[PBE] ZnHgSeTe [R3m]: lowest optical phonon frequency at Γ (imaginary shown as negative) = 24.23 cm⁻¹
[EAM (force field)] D022 titanium trialuminide, -2.4% strain along [110], no Poisson relaxation (remark: doubtful: it relaxed to a cell whose proportions differ from the given one's by over 8%): lowest optical phonon frequency at Γ (imaginary shown as negative) = 171.1 cm⁻¹